DFT results

At the HSE06 on r2SCAN geometries level, an O atom (neighbours Ga at 1.83 Å (which has 5 O), Zn at 1.92 Å (4 O), In at 2.08 Å (3 O); 4.94 Å from the defect) at an O vacancy holding one H (charge 0; as H on metal; the missing O was bonded to 2 Ga and 1 Zn; nearest metals Zn at 1.8 Å, Ga at 2.0 Å, Ga at 2.8 Å, Ga at 3.7 Å and Ga at 4.0 Å) in InGaZnO4 (amorphous, low density, 5.24 g/cm³) (remark: a learned potential made the glass; this form is never the stable one in HSE06) shows a net s spin on the atom (in its PAW sphere) of 0.009 electrons and a net p spin on the atom (in its PAW sphere) of 0.064 electrons.